Calculated properties

ordered Mg0.25Zn0.75O (space group Cm), -1.5% isotropic strain within the (100) plane by rigid-ion Morse (force field) -> mean atomic volume 11.6 A^3/atom
BiSbSeTe2 (space group P21/m), -2.4% uniaxial strain along [100] by PBE+D3(BJ) -> computed E_gap 0.00 eV
Ga3B3N5Sb (space group P3m1) by PBE+D3(BJ) -> density 5.708 g/cm3, nearest-neighbor distance averaged over all atoms 1.767 angstrom, unit cell dimension a 2.861 angstrom, cell length c 17.79 angstrom, mean first-shell distance ⟨R⟩ for the Sb site 2.675 angstrom
TiNbN2 (space group P4/mmm) by DFT-PBEsol -> electronic density of states near the Fermi level (within about 0.2 eV) 0.462 states/eV per atom, energy per atom referenced to the C2/m structure 10.76 meV atom⁻¹
MnFeCoNi (space group Pmm2), -0.8% uniaxial strain along [100] by DFT-PBEsol -> electronic density of states near the Fermi level (within about 0.4 eV) 1.270 states/eV per atom, maximum site-projected spin moment 2.293 Bohr magnetons, energy relative to the unstrained structure 0.684 meV atom⁻¹, uniaxial stress (tension positive) -2.412 GPa
CsAgO (space group I4/mmm), under 2 GPa by HSE06@PBE -> computed E_g^dir 2.833 eV
CrW3CN3 (space group P3m1) by PET-OMat-S (machine-learned potential) (remark: without LO-TO splitting) -> highest Γ-point phonon frequency 676 cm^-1
ordered MnSe0.25Te0.75 (space group P4mm), using the Fe4SeTe3 cell parameters by PBE+D3(BJ) -> electronic density of states near the Fermi level (within about 0.2 eV) 0.756 states/eV per atom, DOS spin polarization near E_F 58.97 %, maximum site-projected spin moment 1.615 Bohr magnetons
MnFeCo (space group P3m1) by vdW-DF-cx -> net spin moment 0.06 μB per atom
LaYV2O8 (space group I-4m2) by PET-MAD-S 1.6 (machine-learned potential) -> mean atomic volume 14.3 A^3/atom
ordered RuGe0.25Si0.75 (space group R3) by DFT (LDA) -> formation energy -0.58 eV atom⁻¹
SnZnSe2 (space group P-6m2) by r²SCAN+rVV10 -> directional harmonic mean hole mass ⟨1/m_h*⟩⁻¹ 0.411 mₑ
TiMoSe4 (space group P-6m2), +2% [0001] uniaxial strain by DFT-PBE (remark: doubtful) -> electronic density of states near the Fermi level (within about 0.2 eV) 0.205 states/eV per atom
2H-ScCuO2 (space group P63/mmc), -2.4% biaxial strain in the (10-10) plane by DFT-r2SCAN -> energy relative to the unstrained structure 16.52 meV atom⁻¹, average in-plane normal stress (+ tensile, − compressive) -8.931 GPa
silver by SCAN -> electronic density of states near the Fermi level (within about 0.2 eV) 0.254 states/eV per atom, mean Fermi velocity ⟨v_F⟩ 14.78 10⁵ m/s, Hill-averaged shear modulus G_H 31.92 GPa, aggregate Young's modulus Y (VRH) 87.42 GPa, second-order elastic constant C11 138.2 GPa, second-order elastic constant C12 98.53 GPa [measured: shear modulus 27 GPa (isotropic), Young's modulus 76 GPa (fcc, 293 K), C11 119 GPa (single crystal), C12 89.7 GPa (single crystal, 293 K, isothermal)]
CaZn2P2 (space group P-3m1), -1% isotropic strain within the (0001) plane by DFT-PBEsol -> min. optical phonon freq. at Γ (imag. as negative) 90.32 cm^-1